Compound; Space group; experiment; Theory; Result
LaMg2Bi2; P-3m1, #164; -; DFT-PBEsol; "calculated density 6.67 g/cm3; energy relative to the most stable decomposition products 22 meV atom⁻¹; total DOS at the Fermi energy 0.54 per eV per atom"
TiOF; Pmn21; TiOF (rutile, P42/mnm): density 4.22 g/cm³ (X-ray density, X-ray cell); rev-vdW-DF2; "calculated density 3.97 g/cm3; energy relative to the most stable decomposition products 86 meV atom⁻¹; total DOS at the Fermi energy 0.48 per eV per atom"
Heusler Cu2ZrAl; -; -; DFT-r2SCAN; "calculated density 6.82 g/cm3; energy relative to the most stable decomposition products 8 meV atom⁻¹; cohesive energy per atom 4.66 eV per atom; total DOS at the Fermi energy 0.30 per eV per atom"
CuAlCl4; P-42c; -; r2SCAN+rVV10; "calculated density 2.75 g/cm3; energy relative to the most stable decomposition products 6 meV atom⁻¹; cohesive energy per atom 3.63 eV per atom"